Calculated properties

| Compound | Space group | Method | Result |
|---|---|---|---|
| cubic Sc12Ni6Pt | Im-3 | r2SCAN meta-GGA | bulk modulus B 88 GPa |
| tetragonal Bi2CuO4 (bismuth cuprate) | I4cm | r2SCAN+U | absolute local spin moment on Cu including SOC 0.63 μB |
| tetragonal Ba3Ta2S7 | I4/mmm | r2SCAN+rVV10 | Ba 5d PDOS at E_F (states/eV/Ba atom) 0.055; Ta 5d PDOS at E_F (states/eV/Ta atom) 0.83; S 3p PDOS at E_F (states/eV/S atom) 0.070 |
| V4GaGeC2 | P-6m2 | r2SCAN meta-GGA | modulus of rigidity (G) 123 GPa; Young's modulus of elasticity 305 GPa; Poisson's ratio σ 0.24; density ρ 6.54 g/cm³; hydrostatic bulk modulus 195 GPa; universal anisotropic index 0.33 |
| monoclinic Pb2MgSnCl8 | P2/m | r2SCAN shifted to the HSE06 gap + spin-orbit coupling | index of refraction at 589 nm for light polarized 38° from the c-axis 2.10; refractive index n_b at 589 nm 2.14; RI at 589 nm (vibration direction 38° from a) 2.14 |
| SrCaCuSi3 | Fmmm | r2SCAN meta-GGA | C_abs/V of a small sphere in water (400–700 nm) 10 μm²/μm³; C_abs/V of a small sphere in water (700–1350 nm) 5.7 μm²/μm³ |
| tetragonal Pt5GaSn | P4/mmm | r2SCAN meta-GGA | CIELAB lightness L* 82; redness (a*) 2; b* coordinate in CIELAB colour space 2; CIELAB chroma C* 2 |
| tetragonal AcCuSb2 | P4/nmm | r2SCAN+rVV10 | CIELAB lightness L* 70; redness (a*) 1; b* coordinate in CIELAB colour space -6; CIELAB chroma C* 6 |
| hexagonal K2Ag | P6/mmm | r2SCAN meta-GGA | number of electrons in occupied 3p states per K atom 6.0; band center ε_3p − E_F of occupied K states -16.48 eV; number of electrons in occupied 4d states per Ag atom 10; band center ε_4d − E_F of occupied Ag states -4.40 eV |
| monoclinic Ca2Pt6Sb | C2/m | r2SCAN meta-GGA | formation enthalpy -0.76 eV per atom |
| cubic PuPt4Au | F-43m | r2SCAN meta-GGA | average Bader volume per Pu atom 17.9 Å3; average Bader volume per Pt atom 17.4 Å3; average Bader volume per Au atom 19.9 Å3 |
| monoclinic Y4GeAsSe2 | P2/m | r2SCAN meta-GGA | bulk modulus B 77 GPa |